Computed values

formula & system & theory & remark & result \\
\hline
CH$_3$N(CH$_3$)CHCH on the Co/Si-terminated (110) surface of CoSi$_2$ & - & r2SCAN+rVV10//rev-vdW-DF2 & the same calculation in rev-vdW-DF2 missed its lab check & formation energy (against CH4(g), NH3(g) and H2(g)) 3.45 eV \\
interstitial N$_2$ in amorphous Ga-Zn-O (Ga:Zn = 2:1) & mean over positions adjacent to cavities, electron chemical potential at the CBM, measured from N$_2$ gas & DD-PBE0 & a learned potential made the glass; not checked against measurements; without dispersion & formation energy (charge 0) 0.85 eV \\
cyclo[CCHCHCHCH] adsorbed on Al/Ru-terminated RuAl(110) & - & optB88-vdW//rev-vdW-DF2 & the same calculation in rev-vdW-DF2 missed its lab check & formation energy (against CH4(g) and H2(g)) 5.03 eV \\
adsorbed CH$_3$CH$_2$CH$_2$ on Si-terminated Mo$_5$Si$_3$(110) & - & optB88-vdW//rev-vdW-DF2 & the same calculation in rev-vdW-DF2 missed its lab check & formation energy (against CH4(g) and H2(g)) 1.27 eV \\
Rh(cyclo[CH$_2$CH$_2$CHCHCH$_2$CHCHCH])* on Rh(100) & - & RPBE//rev-vdW-DF2 & the same calculation in rev-vdW-DF2 missed its lab check & formation energy (against Rh(s), CH4(g) and H2(g)) 9.65 eV \\
SiH$_2$I on NbSi$_2$(10$\bar{1}$2) with Si termination and an Br precoverage of 6.5 per nm² & surface cell area 1.53 nm² & optB88-vdW//rev-vdW-DF2 & the same calculation in rev-vdW-DF2 missed its lab check on clean surfaces; the surface itself rearranges; the layer rearranges into a higher form than its reference, and a lower one may exist & formation energy (against SiH4(g), HI(g) and H2(g)) -0.73 eV \\
O_i near the m-HfO$_2$(001)/a-SiO$_2$ interface & 6.3 Å into the monoclinic HfO2 from interface 1, bonded to 3 Hf + 1 O at charge +2, bonded to 3 Hf at charge -2, Fermi level at the VBM of monoclinic HfO2, against O2 molecules & DFT-HSE06 & one site in one model; not checked against measurements & formation energy (charge +2) -1.10 eV; formation energy (charge +1) 0.66 eV; formation energy (charge 0) 1.80 eV; formation energy (charge -1) 4.40 eV \\
adsorbed cyclo[CH(SiI)CHCHCHCH] on TiSi$_2$(131) in the C54 structure with Si/Ti termination (lattice axes ordered a < b < c) & - & RPBE//rev-vdW-DF2 & the same calculation in rev-vdW-DF2 missed its lab check & formation energy (against HI(g), SiH4(g), CH4(g) and H2(g)) 5.28 eV \\
NiCl adsorbed on the Cl-precovered (7.5 nm⁻²), Al/Ni-terminated NiAl(110) surface & surface cell area 0.94 nm² & RPBE//rev-vdW-DF2 & the same calculation in rev-vdW-DF2 missed its lab check on clean surfaces & formation energy (against Ni(s), HCl(g) and H2(g)) 0.20 eV; change in adsorption energy from the clean surface (positive if weaker) 0.41 eV \\
an O vacancy near the interface of HfSiO4 on Si(001) & 2.7 Å into the amorphous HfSiO4 from interface 1, the upper (001) face of Si against HfSiO4, at a site bonded to 2 Hf + 1 Si, Fermi level at the VBM of Si, against O2 molecules & HISS & one site in one model; not checked against measurements & formation energy (charge 0) 6.83 eV \\
dmap adsorbed on Al-terminated Ni2Al3(10-11) & dmap: 1-dimethylamino-2-propoxide & optB88-vdW//rev-vdW-DF2 & the same calculation in rev-vdW-DF2 missed its lab check & formation energy (against CH4(g), H2O(g), NH3(g) and H2(g)) 1.68 eV \\
OH on N(CH$_3$)$_2$-precovered Mo(110) (4.5 N(CH$_3$)$_2$/nm²) & surface cell area 1.12 nm² & rev-vdW-DF2 & this method missed its lab check on clean surfaces & formation energy (against H2O(g) and H2(g)) -1.03 eV; change in adsorption energy from the clean surface (positive if weaker) 0.38 eV \\
adsorbed CH$_3$CHI on Me-amd-precovered (2.5 nm⁻²) Ir(111) & 1.61 nm² cell, Me-amd: N,N'-dimethylacetamidinate & optB88-vdW//rev-vdW-DF2 & the same calculation in rev-vdW-DF2 missed its lab check on clean surfaces & formation energy (against CH4(g), HI(g) and H2(g)) 0.59 eV \\
adsorbed HCO on θ-CuAl$_2$(101) with mixed Al/Cu termination & - & rev-vdW-DF2 & this method missed its lab check; the surface itself rearranges & formation energy (against CH4(g), H2O(g) and H2(g)) 1.52 eV \\
NH2 adsorbed on Ru(10-15) precovered with 0.6 cymene per nm² & 1.69 nm² cell, cymene: p-cymene & r2SCAN+rVV10//rev-vdW-DF2 & the same calculation in rev-vdW-DF2 missed its lab check on clean surfaces; the search may have missed a lower arrangement of the layer & formation energy (against NH3(g) and H2(g)) -1.33 eV \\
MoCp2 adsorbed on Si-terminated hexagonal MoSi2(10-11) & - & optB88-vdW//rev-vdW-DF2 & the same calculation in rev-vdW-DF2 missed its lab check; the surface itself rearranges & formation energy (against Mo(s), CH4(g) and H2(g)) 9.63 eV \\
interstitial O near the Al$_2$O$_3$/Al$_{0.25}$Ga$_{0.75}$N(0001) interface & 0.9 Å into the amorphous Al2O3 from interface 1, the Ga face, (0001), of Al0.25Ga0.75N against Al2O3, bonded to 3 Al at charge +1, bonded to 3 Al at charge -2, Fermi level at the VBM of Al0.25Ga0.75N, against O2 molecules & DFT-r2SCAN & one site in one model; the defect moves or rebonds away from this site; not checked against measurements & formation energy (charge 0) 0.65 eV \\
interstitial oxygen in amorphous indium gallium zinc oxide (In:Ga:Zn = 4:2:3) & at a site where it rests at charge 0 as a peroxide ion, with O bonded to In at 2.12 Å, In at 2.20 Å, In at 2.55 Å, and O bonded to Zn at 1.94 Å, In at 2.18 Å, Ga at 2.23 Å, Fermi level at the conduction band minimum, against ½O2 & DD-PBE0 & a learned potential made the glass; not checked against measurements, and a related check on crystals missed; a single hole may be bound too weakly; one site in one model; includes a lasting rearrangement of the glass & formation energy (charge -1) 0.01 eV \\
oxygen vacancy near the a-ZrO$_2$/a-Al$_2$O$_3$ interface & depth 2.0 Å from interface 1 into amorphous ZrO$_2$, site bonded to 3 Zr, E$_F$ at VBM(a-ZrO$_2$), relative to gas-phase O$_2$ molecules & HISS & one site in one model; not converged with the cell's size; not checked against measurements & formation energy (charge -1) 11.94 eV; formation energy (charge -2) 17.43 eV \\
H_i near the interface of In$_{0.5}$Ga$_{0.5}$As grown pseudomorphically on InP(001) & 1.1 Å into the InP from interface 1, bonded to 1 P at charge +1, bonded to 2 In at charge -1, Fermi level at the VBM of In0.5Ga0.5As, against H2 molecules & DFT-HSE06 & one site in one model; not checked against measurements & formation energy (charge 0) 1.66 eV; formation energy (charge -1) 2.16 eV \\
SiH$_2$CH$_3$ adsorbate on delta-Ni$_2$Si(100) indexed with b < a < c, Ni termination, precovered with Si at 13.4 nm⁻² & surface cell area 1.05 nm² & rev-vdW-DF2 & this method missed its lab check on clean surfaces; the surface itself rearranges & formation energy (against CH4(g), SiH4(g) and H2(g)) -0.76 eV; change in adsorption energy from the clean surface (positive if weaker) 0.98 eV \\
an O vacancy in amorphous In-Ge oxide (In:Ge = 5:1) & mean over 9 sites with 4 In around the O site, Fermi level at the conduction band minimum, against ½O2 & DFT-HSE06 & a learned potential made the glass; not checked against measurements; some of its traps are shallow in r2SCAN, and may ionise in a larger cell; at some sites another trap is over 1 eV lower & formation energy (charge 0) 3.27 eV \\
substitutional Si on an Al site near the amorphous Al$_2$O$_3$/amorphous SiO$_2$ interface & 4.9 Å into the amorphous Al2O3 from interface 2, at a site bonded to 5 O, Fermi level at the VBM of amorphous Al2O3, against Si and fcc Al & HISS & one site in one model; a hybrid's energy for a metal is a doubtful reference; not checked against measurements & formation energy (charge +3) -3.73 eV; formation energy (charge +2) -2.63 eV \\
interstitial hydrogen in amorphous indium tin zinc oxide (In:Sn:Zn = 3:1:2) & mean over 5 sites having 2 In around them, E$_F$ set at the CBM, ½H$_2$ as reference & DFT-HSE06 & a learned potential made the glass; not checked against measurements & formation energy (charge -1, counting only the hydride at -1) 1.33 eV \\